DFT-r2SCAN gives O vacancy near the amorphous SiO2/amorphous InGaZnO4 interface (site in the amorphous InGaZnO4 film, 3.1 Å off interface 2, bonds to 1 gallium, 1 indium and 1 zinc) (remark: one site in one model; a metastable level in HSE06; the glass itself may hold the carrier; not converged with the cell's size; a lower structure may be missing; the same calculation in HSE06 missed its lab check) a transition level above valence band of amorphous InGaZnO4 (+2/+1) of 1.49 eV.